Computed values

With r2SCAN+rVV10, we obtain for PCl3 adsorbed on bare Ir(111) (coverage 0.98 per nm², intact) (remark: this method missed its lab check; at best metastable, as a reacted form is lower in r2SCAN+rVV10) an adsorption energy E$_{ads}$ (negative = exothermic) of -2.31 eV. Calculations on the reaction Ru(CO)3(tmm·H)* + H2 → RuH(CO)3* + tmm·H2 on β-Si3N4(0001) with 6.0 OH and 6.0 NH per nm², carrying the product of O-H* + Ru(tmm)(CO)3 → O-Ru(CO)3(tmm·H)* (surface cell area 1.50 nm²) with optB88-vdW//r2SCAN+rVV10 (remark: not checked against measurements; the slab has a lower form) yield a transition-state energy relative to the adsorbed state of 1.30 eV, a ΔE‡ relative to the separated reactants of 1.19 eV, a final-state energy with products adsorbed, relative to reactants at infinite separation of -0.68 eV, a reaction energy from the separated reactants to the separated products of 0.64 eV and an energy required to desorb the gaseous product of 1.32 eV. With r²SCAN, we obtain for a Zn atom (bonded to 4 O; 3.80 Å from the defect) at an O vacancy (charge +2; the missing O was bonded to 2 Ga and 1 Zn; nearest metals Ga at 2.3 Å, Zn at 2.4 Å, Ga at 2.4 Å, Ga at 3.1 Å and In at 3.5 Å) in amorphous form of InGaZnO$_{4}$ (remark: not checked against measurements; a learned potential made the glass; without the cell's charged background, about 0.2 eV higher per unit of positive charge; with the core hole its sign may differ) a Zn 1s XPS binding energy shift (initial-state approximation) referenced to the mean of all Zn sites in the defect-free film of 0.23 eV and an initial-state Zn 1s core-level binding energy shift relative to the same atom in the defect-free structure of 0.05 eV. With ωB97M-V/SMD//B3LYP-D4, we obtain for the fourth transition state in the aqueous cleavage of the Si-N bond of SiH(NH2)2-NHSiH3 (a cluster model of hydrogen-rich nitride or polysilazane) by H3PO4 (3 further explicit waters, etchant at 1 mol/L, associative path; at this point: H transfer) a Si-N Wiberg bond order (bond to the leaving group) of 0.57, a central Si atomic charge (IAO) of 1.49 e and an intrinsic atomic orbital (IAO) charge of the departing nitrogen of -1.10 e. Calculations on an O atom (neighbours Zn at 1.95 Å (which has 4 O), Zn at 2.13 Å (4 O), In at 2.18 Å (5 O), In at 2.30 Å (6 O); 2.21 Å from the defect) at an O vacancy (charge +2; the missing O was bonded to 1 In and 4 Zn; nearest metals Zn at 2.0 Å, Zn at 2.0 Å, In at 2.3 Å, Zn at 2.8 Å and Zn at 2.9 Å) in amorphous In-Zn oxide (In:Zn = 1:3) (1 eV broadening, energy scale calibrated to ZnO's measured peak) with LAK with a full core hole on r2SCAN geometries (remark: such values missed their lab check; a learned potential made the glass) yield an O K-edge onset energy (σ = 0.25 Mb) of 531.59 eV, a centroid energy of the O K-edge absorption spectrum between 528 and 548 eV of 538.16 eV, a photon energy of the 1st of 3 absorption maxima at the oxygen K edge of 533.7 eV, a hν at the 2nd of 3 O K-edge absorption maxima of 535.8 eV and an energy position of peak 3 of 3 in the O K-edge absorption spectrum of 546.5 eV. With HSE06, we obtain for Na$_{i}$ migration in alpha-quartz SiO$_{2}$ (path: the lowest for long-range travel along one line, charge +1) (remark: not checked against measurements) a minimum eigenvalue of ΔP$_{ij}$ = P$_{ij}$(saddle) − ⟨P$_{ij}$(ground state)⟩, averaged over orientations, P being the elastic dipole tensor (positive for expansion) of -2.1 eV, a middle principal value of the elastic dipole difference between the transition state and the orientational average of the ground state, positive for expansion of 0.3 eV and a largest principal value of the saddle-point elastic dipole tensor relative to the orientationally averaged ground-state dipole tensor (positive for lattice expansion) of 2.4 eV. With ωB97M-V//ωB97X-D3(BJ), we obtain for gaseous MoF3Cl2⁺ (cation of: dichlorotrifluoromolybdenum) a 2S+1 (ground state) of 1. Calculations on the gas-phase dissociative electron attachment e⁻ + GaFCl2 → GaCl2 + F⁻ with r2SCAN-D4//ωB97X-D3(BJ) (remark: not checked against measurements) yield a thermochemical threshold E$_{th}$(0 K) of 1.81 eV. Calculations on S substituting for Ni at the Σ3 (111)[1$\bar{1}$0] symmetric tilt grain boundary in NiAl with the CsCl structure (on a Ni site at a distance of 1.7 Å from the grain boundary plane, 1 solute atom per 0.57 nm² of boundary) with r²SCAN (remark: not checked against measurements) yield an E$_{seg}$ relative to a substitutional site in bulk NiAl (negative if bound) of -0.50 eV. Calculations on 1/2[1$\bar{1}$1](110) slip in cubic IrAl in Pm$\bar{3}$m (ε$_{∥}$ = −2% (biaxial, in-plane, tension positive)) with r²SCAN yield a magnitude of the slip vector of 2.541 Å. Calculations on wurtzite-structure AlN containing 25 at.% magnesium and 25 at.% silicon relative to total cations (zero stress, one Al$_{24}$Mg$_{12}$Si$_{12}$N$_{48}$ special quasirandom structure (SQS)) with LDA (remark: not checked against measurements) yield an a-axis lattice constant of 3.108 Å and a unit-cell parameter c of 4.951 Å. Calculations on S on O's site in bixbyite In2O3 in Ia-3 (charge +2, atom: S with 1 O at 1.68 Å and 3 In at 2.37 to 2.63 Å, part of the defect) with PBEsol ΔSCF on r2SCAN geometries (remark: such values missed their lab check, which had only other elements) yield a S 2p BE shift referenced to the sulfur-on-oxygen defect with charge 0 of 2.67 eV. With ωB97M-V/SMD//B3LYP-D4 with no outer waters, we obtain for [Cr(H$_{2}$O)$_{6}$]³⁺(aq) + C$_{3}$H$_{3}$N$_{2}$⁻(aq) ⇌ [Cr(C$_{3}$H$_{4}$N$_{2}$)(OH)(H$_{2}$O)$_{4}$]²⁺(aq) + H$_{2}$O (ligand, in any protonation state: imidazole) (remark: this method missed its lab check; the method's mean absolute error on like measurements is 8.1 log units) a log10 of the complex formation constant at 25 °C of 27.8 and a standard-state reaction Gibbs free energy (25 °C) of -158.4 kJ/mol. With r2SCAN on HSE06 geometries, we obtain for F on O's site next to a vacancy of Sn in rutile SnO2 in P42/mnm (charge -2, spin 1/2, about C1 symmetry, nucleus: O with 3 Sn at 2.07 to 2.08 Å, 2.63 Å from the atom with the most spin) an electric quadrupole interaction constant eQV_zz/h of O-17 of 5.26 MHz and a site spin magnetisation (Voronoi-cell integration) of 0.082 electrons. Calculations on the etch step *HfCl3 + HCl(g) → *HfCl3-Cl + H (on 1 O) (HCl splitting its H-Cl bond) on monoclinic HfO$_{2}$($\bar{1}$11) chlorinated to 2.3 terminal and 6.9 bridging Cl per square nanometre (1.31 nm² supercell) with ωB97M-V//r2SCAN+rVV10 (remark: not checked against measurements; includes the strain of a crowded layer) yield an intrinsic barrier from the adsorbed state of 1.61 eV, a saddle-point energy relative to the separated reactants of 1.34 eV, a reverse activation energy of 0.33 eV and an E$_{a}$,overall (largest rise from any state to a later one) of 1.61 eV. Calculations on Hf$_{0.5}$Zr$_{0.5}$O$_{2}$ in the tetragonal P42/nmc phase with 6.25% titanium substitution on the cation sublattice (in-plane lattice fixed to the polar phase's (111) plane at -1% biaxial strain, most stable orientation of this phase, one Hf$_{15}$Zr$_{15}$Ti$_{2}$O$_{64}$ special quasirandom structure) with PBEsol (remark: the same calculation in r2SCAN+rVV10 missed its lab check; the tetragonal cell is distorted, and is tetragonal only on average) yield a mean static relative permittivity at constant strain of 34.1, an out-of-plane static permittivity at fixed strain, fourfold axis about 55° from the film normal of 30.5, a smallest principal static relative permittivity, strain-clamped of 20.0, an intermediate principal static dielectric constant at constant strain of 33.6 and a highest principal component of the static clamped-strain permittivity of 48.7.